Simulation summary

- Ba<sub>7</sub>Sb<sub>4</sub>O (space group C2/m, No. 12): r²SCAN+rVV10 electrons per atom (filled shells, Ba 5p) 5.9, band centre from the valence band top (filled shells, Ba 5p) -13.31 eV, electrons per atom (filled shells, Sb 5s) 1.8, band centre from the valence band top (filled shells, Sb 5s) -7.63 eV, electrons per atom (filled shells, Sb 5p) 4.9, band centre from the valence band top (filled shells, Sb 5p) -0.82 eV